Computed values

Q: What does LDA give for the (10-10) surface plane of Sc₃NiAl₅ (P-62m) (17.3 Å film) (remark: doubtful: it includes the strain energy of another functional's geometry)?
A: The surface energy σ is 1.74 J m-2.

Task: estimate the GGA-PBEsol result for Al substituting for Hg (site 2 of 2) in CdHg4Te5 (Cm) (1 in 12) (remark: doubtful).
Answer: energy of substitution -0.07 eV

Task: estimate the PBEsol+D3 result for In-site Pb (site 1 of 4) in In₄Ga₄P₇As (Cm) (1 in 12).
Answer: calculated widest band gap in the vicinity of the Fermi level 0.522 eV and calculated HOMO-LUMO energy gap ΔEHL 0.000 eV

Q: What does PET-OMat-S (machine-learned potential) give for the (110) surface plane of Fe₄Co₃Pd (I4₁/amd) (10.2 Å film)?
A: The surface energy σ is 1.96 J m-2.

Task: estimate the M11 result for Cs₂LiAgBr₄ (P4mm).
Answer: median energy of optical transitions 15.20 eV

Q: What does HSE give for Rh₄NiPt₃Ge₄ (P-43m)?
A: The calculated energy gap is 0.00 eV.

Task: estimate the r²SCAN result for ordered LaP₀.₂As₀.₈ (Immm).
Answer: modulus of rigidity (Hill average) 44.42 GPa, E_VRH 110.2 GPa, Hill-averaged Poisson ratio 0.241, longitudinal sound velocity vl (polycrystalline) 4.742 km s⁻¹, shear sound speed (polycrystalline) 2.771 km s⁻¹ and elastic Debye temperature θD 296.3 K

Q: What does GGA-PBEsol give for Mn-site Cd in Sr₃MnN₃ (Cmcm) (1 in 4)?
A: The energy of substitution is 2.34 eV.

Task: estimate the HSE result for the (10-10) surface of Pd6Sb2P (P-62m) (12.0 Å film).
Answer: N(E) within ~0.2 eV of EF 0.353 states/eV per atom

Task: estimate the AM05 result for Ba₂Sr₂Bi₂S (I4/mmm).
Answer: formation energy from the elements -1.36 eV atom⁻¹

Task: estimate the HISS+SOC result for a (100) film of SrPdAuAs2 (about 9 Å thick (on the ordered crystal's own axes), with Ag for the outermost Au).
Answer: work function φ 4.15 eV

Q: What does PBEsol+DMFT give for ZrCo₂P₂ (P-3m1)?
A: The largest long-lived d-shell local moment in the paramagnetic state is 0.138 μB, the largest instantaneous d-shell magnetic moment is 1.385 μB and the m*/m_band is 1.226.

Task: estimate the SevenNet-l3i5 (machine-learned potential) result for the (10-10) surface plane of FeGa₂Al₆ (P-62m) (18.2 Å film).
Answer: surface energy σ 0.61 J m-2

Q: What does r2SCAN+D4 give for the neutral Se vacancy in CdZn₂S₂Se (R3m) (24-atom cell, from the pure elements)?
A: The defect formation energy is 1.88 eV.

Q: What does GGA-PBEsol give for TaSn3SSe7 (Pm)?
A: The N(E) within ~0.4 eV of EF is 0.205 states/eV per atom.

Task: estimate the GGA-PBEsol result for a neutral Ga-on-C antisite (site 1 of 2) in Hf8Ga2C3N3 (P-3m1) (48-atom cell, from the pure elements).
Answer: defect formation energy 4.52 eV